Computed values

Crystal & Symmetry & measured & Method & E_form [eV per atom] \\
\hline
pyrochlore La2Ti2O7 & Fd-3m & - & r2SCAN & -3.58 \\
dicalcium manganate (Ca₂MnO₄) & I4/mmm, no. 139 & - & r2SCAN & -2.81 \\
TiHf₃O₈ & Fmm2, no. 42 & - & r2SCAN & -3.65 \\
Hf₂Te₃S₃ & Pm, no. 6 & - & r²SCAN+rVV10 & -0.97 \\
Bi₃Ba₂ & Immm, no. 71 & - & PBEsol & -0.82 \\
ZrHf₂N₄ & Cmcm, no. 63 & - & HSE06 & -1.71 \\
BaSbTe3 & P212121 & - & HSE06 & -0.90 \\
Tl2O3 & Ia-3 & formation enthalpy = -390.37 kJ/mol (298 K) & r²SCAN+rVV10 & -0.84 \\